| Formula | Space group | Case | Theory | Remark | Result |
|---|---|---|---|---|---|
| monoclinic CmTa<sub>4</sub>C<sub>5</sub> | C2/m | - | r2SCAN | - | volume 12.0 Å³ per atom |
| tetragonal CsLi<sub>2</sub>NbSe<sub>4</sub> | P-42m | - | HSE06 | - | volume 39.3 Å³ per atom |
| A-type Pu<sub>2</sub>O<sub>3</sub> | - | - | r2SCAN | the magnetic order is undecided | net magnetic moment 0.00 μB per atom |
| CuV2S4 | Fd-3m | - | r2SCAN | - | formation energy -1.00 eV per atom |
| monoclinic Ca<sub>3</sub>Ni<sub>5</sub>Ga | C2/c | - | r2SCAN | - | volume 15.7 Å³ per atom |
| orthorhombic KRe<sub>3</sub>O<sub>2</sub>N<sub>4</sub> | Amm2 | element: K | PBEsol, harmonic | - | lowest optical phonon at Γ (negative if imaginary) by PBEsol 74 cm⁻¹; highest phonon at Γ without the LO shift by PBEsol 781 cm⁻¹; lowest phonon among the waves that double the cell (negative if imaginary) by PBEsol 17 cm⁻¹; most imaginary phonon (negative, or 0 if there is none) by PBEsol 0 cm⁻¹; top of the phonon spectrum by PBEsol 782 cm⁻¹; mean phonon frequency by PBEsol 420 cm⁻¹ |
| rhombohedral RbPt<sub>2</sub>S<sub>3</sub> | R-3m | - | PBE | - | net magnetic moment 0.00 μB per atom |
| monoclinic Pd<sub>3</sub>SeS<sub>3</sub>Cl<sub>2</sub> | Cm | gap: HSE06, wavelength: 2000, thickness: 500 | an independent-particle absorption spectrum (r2SCAN+rVV10, shifted to HSE06's gap) | - | calculated height of the onset of absorption above the band gap 0.58 eV; spread of the onset of absorption between polarisations 0.33 eV; absorption coefficient at 2000 nm 0.00 per μm; limiting solar efficiency of a film 500 nm thick 16.3 %; refractive index at 2000 nm 3.18; birefringence at 2000 nm 0.601 |